(0001) surface of α-Al₂O₃, hydroxylated with 15.3 bridging OH per nm², reaction O-H* + In(NMe2)3 → O-In(NMe2)2* + HNMe2 (first ligand exchange), lateral cell size 1.37 nm² by r²SCAN+rVV10 → H-N distance at the transition state (a bond that the reaction forms) 1.33 Å, In-O distance at the transition state (a bond that the reaction forms) 2.44 Å, O-H distance at the transition state (a bond that the reaction breaks) 1.19 Å, In-N distance at the transition state (a bond that the reaction breaks) 2.21 Å, lower bound on the transition state's imaginary frequency 915 cm-1
an NbOI2-type monolayer of NbOClI (Cl and I on alternate bridges, with the metals paired across Cl), uniform polarization reversal at fixed lattice, s is the path length over all atoms by r²SCAN+rVV10 (remark: not checked against measurements) → energy relative to the start at s = 0.04 Å 1.9 meV per 8-atom cell, energy relative to the start at s = 0.07 Å 7.1 meV per 8-atom cell, energy relative to the start at s = 0.12 Å 11.8 meV per 8-atom cell, energy relative to the start at s = 0.17 Å 7.6 meV per 8-atom cell, energy relative to the start at s = 0.22 Å 4.9 meV per 8-atom cell